Compound & Case & Theory & Remark & Result \\
\hline
non-crystalline InGaZnO$_4$ formed by cooling at 3 kelvin per picosecond & O atom (bonded to 2 In, 1 Ga and 1 Zn; 3.05 Å from the defect) at an O vacancy (charge 0; the missing O was bonded to 2 In and 1 Zn; nearest metals Zn at 1.6 Å, In at 1.9 Å, In at 1.9 Å, Ga at 3.3 Å and Zn at 3.6 Å) & r2SCAN & such values missed their lab check; a learned potential made the glass & ¹⁷O quadrupole coupling constant (C_Q) 2.72 MHz; EFG asymmetry parameter η 0.34 \\
gallium zinc oxide (amorphous, 1 Ga per 2 Zn) & O atom (bonded to 2 Ga and 1 Zn; 3.54 Å from the defect) at an O vacancy (charge +2; the missing O was bonded to 1 Ga and 2 Zn; nearest metals Zn at 2.1 Å, Ga at 2.5 Å, Zn at 2.5 Å, Ga at 2.6 Å and Ga at 3.7 Å) & HSE06 on r2SCAN geometries & such values missed their lab check; a learned potential made the glass & ¹⁷O quadrupole coupling constant (C_Q) 5.06 MHz \\
amorphous In-Ga-Zn oxide (In:Ga:Zn = 1:1:2) & O atom (neighbours Zn at 1.90 Å (which has 3 O), Zn at 1.98 Å (4 O), Zn at 2.00 Å (4 O), In at 2.24 Å (6 O); 2.55 Å from the defect) at an O vacancy (charge +2; the missing O was bonded to 2 In and 2 Zn; nearest metals Zn at 2.1 Å, In at 2.1 Å, In at 2.5 Å, Zn at 2.7 Å and Zn at 3.3 Å) & r2SCAN & such values missed their lab check; a learned potential made the glass; the sign means little, as η is near 1 & ¹⁷O quadrupole coupling constant (C_Q) -1.57 MHz; EFG asymmetry parameter η 0.96 \\
amorphous In-Ga-Zn oxide (In:Ga:Zn = 5:1:3) & O atom (bonded to 2 In and 2 Zn at 1.96 to 2.18 Å), defect-free, quenched sample 2 & LAK on r2SCAN geometries & such values missed their lab check; a learned potential made the glass; the sign means little, as η is near 1 & ¹⁷O quadrupole coupling constant (C_Q) 1.73 MHz \\
amorphous In-Ga-Zn oxide (In:Ga:Zn = 2:2:1) & O atom (bonded to 1 In, 1 Ga and 1 Zn at 1.85 to 2.10 Å), defect-free, quenched sample 3 & HSE06 on r2SCAN geometries & such values missed their lab check; a learned potential made the glass & ¹⁷O quadrupole coupling constant (C_Q) 5.23 MHz \\
amorphous In-Ga-Zn oxide (In:Ga:Zn = 5:1:6) & O atom (bonded to 1 In and 3 Zn at 1.96 to 2.15 Å), defect-free, quenched sample 4 & LAK on r2SCAN geometries & such values missed their lab check; a learned potential made the glass & ¹⁷O quadrupole coupling constant (C_Q) -2.34 MHz \\
amorphous indium gallium zinc oxide with an atomic ratio of In:Ga:Zn = 10:1:1 & O atom (bonded to 3 In and 1 Ga; to 2 In and 1 Ga without the defect; 3.93 Å from the defect) at interstitial H (charge +1; as a hydroxyl; nearest metals In at 2.5 Å, In at 2.6 Å, In at 2.8 Å, In at 2.9 Å and In at 2.9 Å) & r2SCAN & such values missed their lab check; a learned potential made the glass; the structure isn't a minimum in HSE06; includes a lasting rearrangement of the glass & ¹⁷O quadrupole coupling constant (C_Q) 2.67 MHz; EFG asymmetry parameter η 0.59 \\
indium zinc oxide (amorphous, 1 In per 2 Zn) & O atom (bonded to 3 In; to 3 In and 1 Zn without the defect; 2.38 Å from the defect) at interstitial H (charge -1; as a hydroxyl; nearest metals Zn at 2.5 Å, Zn at 2.5 Å, Zn at 2.6 Å, Zn at 2.6 Å and In at 2.7 Å) & HSE06 on r2SCAN geometries & such values missed their lab check; a learned potential made the glass; it may ionize in a larger cell; metals trap two of the electrons, and in HSE06 such forms are almost never as stable as charge +1 & ¹⁷O quadrupole coupling constant (C_Q) 3.46 MHz \\
amorphous indium gallium zinc oxide with an atomic ratio of In:Ga:Zn = 1:2:1 & O atom (bonded to 1 In and 2 Ga; 2.74 Å from the defect) at an O vacancy (charge +2; the missing O was bonded to 2 Ga and 1 Zn; nearest metals Zn at 2.1 Å, Ga at 2.7 Å, Ga at 2.9 Å, Ga at 3.3 Å and Ga at 3.3 Å) & LAK on r2SCAN geometries & such values missed their lab check; a learned potential made the glass; includes a lasting rearrangement of the glass & ¹⁷O quadrupole coupling constant (C_Q) 4.55 MHz \\
amorphous In2O3 & O atom (bonded to 4 In; 3.26 Å from the defect) at an O vacancy holding two H (charge +2; as one H on metal and a hydroxyl; the missing O was bonded to 4 In; nearest metals In at 1.9 Å, In at 2.2 Å, In at 2.3 Å, In at 2.5 Å and In at 3.7 Å) & HSE06 on r2SCAN geometries & such values missed their lab check; a learned potential made the glass & ¹⁷O quadrupole coupling constant (C_Q) -2.91 MHz \\
gallium zinc oxide (amorphous, 1 Ga per 1 Zn) & O atom (bonded to 1 Ga and 2 Zn at 1.81 to 1.95 Å), defect-free, quenched sample 1 & r2SCAN with semicore states & such values missed their lab check; a learned potential made the glass; the sign means little, as η is near 1 & ¹⁷O quadrupole coupling constant (C_Q) -4.62 MHz \\
indium zinc oxide (amorphous, 1 In per 3 Zn) & O atom (bonded to 1 In and 4 Zn at 1.98 to 2.40 Å), defect-free, quenched sample 2 & r2SCAN & such values missed their lab check; a learned potential made the glass & ¹⁷O quadrupole coupling constant (C_Q) 2.25 MHz; EFG asymmetry parameter η 0.41 \\
amorphous form of Ga$_2$O$_3$ & O atom (bonded to 3 Ga; 3.81 Å from the defect) at an O vacancy (charge +2; the missing O was bonded to 3 Ga; nearest metals Ga at 2.1 Å, Ga at 2.4 Å, Ga at 3.0 Å, Ga at 3.2 Å and Ga at 3.5 Å) & r2SCAN & such values missed their lab check; a learned potential made the glass; the structure isn't a minimum in HSE06; includes a lasting rearrangement of the glass & ¹⁷O quadrupole coupling constant (C_Q) 6.10 MHz; EFG asymmetry parameter η 0.11 \\
amorphous In-Ga-Zn oxide (In:Ga:Zn = 3:1:2) & O atom (bonded to 2 In and 1 Ga; 3.56 Å from the defect) at an O vacancy (charge 0; the missing O was bonded to 4 In; nearest metals In at 1.7 Å, In at 2.1 Å, In at 2.2 Å, In at 2.4 Å and Ga at 3.4 Å) & LAK on r2SCAN geometries & such values missed their lab check; a learned potential made the glass; includes a lasting rearrangement of the glass & ¹⁷O quadrupole coupling constant (C_Q) 4.65 MHz \\
indium gallium oxide (amorphous, 1 In per 1 Ga) & O atom (bonded to 2 In and 1 Ga; 3.32 Å from the defect) at an O vacancy (charge +2; the missing O was bonded to 4 In; nearest metals In at 2.1 Å, In at 2.2 Å, In at 2.5 Å, In at 2.7 Å and Ga at 3.7 Å) & r2SCAN & such values missed their lab check; a learned potential made the glass & ¹⁷O quadrupole coupling constant (C_Q) 4.59 MHz; EFG asymmetry parameter η 0.34 \\
amorphous In-Ga-Zn oxide (In:Ga:Zn = 4:2:3) & O atom (neighbours Ga at 1.91 Å (which has 4 O), Zn at 2.03 Å (4 O), In at 2.11 Å (4 O), In at 2.22 Å (5 O); 2.43 Å from the defect) at an O vacancy (charge +2; the missing O was bonded to 2 In, 1 Ga and 1 Zn; nearest metals In at 2.0 Å, Zn at 2.3 Å, Ga at 2.3 Å, In at 2.7 Å and In at 3.4 Å) & LAK on r2SCAN geometries & such values missed their lab check; a learned potential made the glass; the structure isn't a minimum in HSE06; the sign means little, as η is near 1 & ¹⁷O quadrupole coupling constant (C_Q) 1.33 MHz; EFG asymmetry parameter η 0.94 \\